Calculated properties

GAM gives Fe substituting for Cd in CdCN2 in R-3m (1 in 13) (remark: doubtful: it includes the strain energy of another functional's geometry) a ΔE_sub of 1.1 eV.
PBEsol gives Co substituting for Ni in Cu2NiAsS4 in I-42m (1 in 4) a ΔE_sub of 0.2 eV.
PBEsol gives the Hf(Ti) defect (13-fold site) in Ti4Rh3Co in P4/mmm (1 in every 16 substituted) a ΔE_sub of 0.2 eV.
HSE06 predicts that the Zn(Al) defect (2-fold site) in BaNi2Al9 in P6/mmm (1 in every 18 substituted) has a ΔE_sub of 0.0 eV.
vdW-DF gives the Cd(Rh) defect in CsCl-type RhIn (1 in every 16 substituted) (remark: doubtful: it includes the strain energy of another functional's geometry) a ΔE_sub of 1.7 eV.
rVV10 predicts that the Al(Hg) defect (site 3 of 3) in BeHg3S4 in P1 (1 in every 12 substituted) (remark: doubtful: it includes the strain energy of another functional's geometry) has a ΔE_sub of -2.5 eV.
PBEsol predicts that Bi substituting for Mo (next to 5 S and 1 Te) in W2Mo2S7Te in Pm (1 in 4) (remark: doubtful: it includes the strain energy of another functional's geometry) has a ΔE_sub of 6.1 eV.
PBEsol gives the Pb(Al) defect (next to 3 As and 1 P) in Ga5Al3P6As2 in Cm (1 in every 6 substituted) a ΔE_sub of 2.3 eV.
HSE06 predicts that the Pt(Mg) defect in MgCN2 in R-3m (1 in every 16 substituted) has a ΔE_sub of 5.1 eV.
r²SCAN predicts that the Co(Nb) defect in fergusonite YNbO4 (1 in every 4 substituted) has a ΔE_sub of 9.1 eV.
PET-OMAD-S (machine-learned potential) gives the Be(Ga) defect in AgGaTe2 in I-42d (1 in every 8 substituted) a ΔE_sub of 0.2 eV.
r²SCAN gives the Ti(Bi) defect in Ca2BiAsO6 in Cmc21 (1 in every 4 substituted) a ΔE_sub of -3.4 eV.